Q: What does r2SCAN+D3(BJ) give for trigonal TiMo3S4Te4 (P3m1, no. 156) ([11-20] axis strained by +1%, remaining dimensions unchanged)?
A: The average distance from each atom to its closest neighbor is 2.546 Å, the distance from sulfur to the closest atom in its first coordination shell is 2.376 Å and the maximum first-shell S–neighbour separation r_max is 2.466 Å.